Formula	System	Functional	Remark	Result
a-InGaZnO4 (cooling rate 270 K/ps)	Zn atom (neighbours O at 1.93, 1.97 and 1.98 Å; nearest metal Ga at 2.93 Å; 1.94 Å from the defect) at an O vacancy (charge +1; the missing O was bonded to 1 In and 2 Zn; nearest metals Zn at 1.9 Å, Zn at 2.0 Å, In at 2.7 Å, Ga at 3.6 Å and Zn at 3.6 Å)	HSE06 on r2SCAN geometries	not checked against measurements; a learned potential made the glass; the isotropic part lacks core polarization; this form is never the stable one in HSE06	isotropic ⁶⁷Zn hyperfine coupling constant 257 MHz; principal ⁶⁷Zn hyperfine coupling constant of smallest magnitude 248 MHz; intermediate-magnitude principal value of the ⁶⁷Zn hyperfine tensor 249 MHz; principal ⁶⁷Zn HFCC (largest in magnitude) 273 MHz
otherwise bare Si(001)-(2×1)	reaction AsH* → As* + H* (decomposition of an adsorbed fragment; the group's H moves to a surface Si atom that is three or more bonds from its site) bridging neighbouring atoms of two dimers in one row (Si and Si), 2.36 nm² cell	HSE06-D3(BJ)//r2SCAN+rVV10	r2SCAN+rVV10 missed its lab check on barriers; the path was followed in a higher electronic state; the reference surface relaxed to a lower form	E_a 1.60 eV; reverse activation energy 2.34 eV
glassy Ga2O3	O atom (neighbours Ga at 1.82 Å (which has 4 O), Ga at 1.87 Å (5 O), Ga at 1.94 Å (5 O); 3.14 Å from the defect) at an O vacancy (charge +2; the missing O was bonded to 3 Ga; nearest metals Ga at 1.8 Å, Ga at 2.2 Å, Ga at 2.4 Å, Ga at 2.4 Å and Ga at 3.2 Å)	r²SCAN	not checked against measurements; a learned potential made the glass; includes a lasting rearrangement of the glass; without the cell's charged background, about 0.2 eV higher per unit of positive charge; with the core hole its sign may differ	initial-state O 1s core-level shift (CLS) from the mean O binding energy in the defect-free film 0.27 eV; initial-state oxygen 1s core-electron binding energy minus that of the same atom without the defect 0.72 eV
amorphous oxide of In and Ga in the atomic ratio 1:5	O atom (bonded to 1 In and 2 Ga at 1.83 to 2.16 Å), defect-free, quenched sample 1	HSE06 on r2SCAN geometries	such values missed their lab check; a learned potential made the glass	NQCC C_Q for ¹⁷O 4.84 MHz